| crystal | system | method | remark | Rice-Wang change in cleavage work per impurity atom (negative when embrittling), impurity left in place on cleavage [eV] | change in work of separation per unit area (solute left in its as-cleaved position) [J/m²] |
|---|---|---|---|---|---|
| B at the Σ3 (112)[1-10] symmetric tilt grain boundary in bcc Mo | one solute atom per 0.73 nm² | r2SCAN | only its sign was checked against measurements | -0.49 | -0.11 |